Simulation summary

NaHgF₂ in #166 by DFT (LDA) (remark: doubtful: it includes the strain energy of another functional's geometry) -> formation energy -1.89 eV per atom
rock salt muriate of potash by GW (G₀W₀@LDA) -> calculated band gap 8.21 eV; vs experiment: band gap 8.7 eV (single crystal, direct)
CdHgSe₂ in #156 by DFT-PBEsol -> formation energy -0.37 eV per atom
Ti₂VB₆ in #166 by DFT (LDA) -> density of states within about 0.4 eV of the Fermi level 0.266 states/eV per atom, shear modulus (Hill average) 269.1 GPa, Young's modulus (Hill average) 615.8 GPa, highest zone-centre vibration of the computed cell 946.3 cm⁻¹, energy of mixing from TiB2 and VB2 in the P6/mmm structure 4.089 meV/atom, Poisson's ratio (Hill average) 0.144